Simulation summary

rhombohedral lanthanum sulfide (R-3c); PET-MAD-S 1.6 (machine-learned potential); formation energy -2.48 eV/atom [measured: La2S3 (phase not stated): formation enthalpy = -289 kcal/mol (298 K)]
monoclinic ZrBrCl (P21/m), 2D slab, 2 layers thick; HSE03; computed smallest direct gap 0.841 eV; hole mass (harmonic mean over directions) 0.893 m_e